Crystal & Case & Method & Remark & In 3d core-level binding energy shift relative to the In average in the defect-free film [eV] \\
\hline
a-InGaZnO4 at a low density of 4.75 g/cm³ & In atom (neighbours O at 2.14, 2.17, 2.17, 2.22 and 2.52 Å; H at 1.83 Å; nearest metal Zn at 2.99 Å; 1.83 Å from the defect) at an O vacancy holding one H (charge -1; as H on metal; the missing O was bonded to 3 In; nearest metals In at 2.0 Å, In at 2.2 Å, In at 2.3 Å, Ga at 3.2 Å and Zn at 3.6 Å) & LAK ΔSCF on r2SCAN geometries & not checked against measurements; a learned potential made the glass; it may ionize in a larger cell; metals trap two of the electrons, and in HSE06 such forms are almost never as stable as charge +1; without the cell's charged background, about 0.2 eV higher per unit of positive charge & 0.12 \\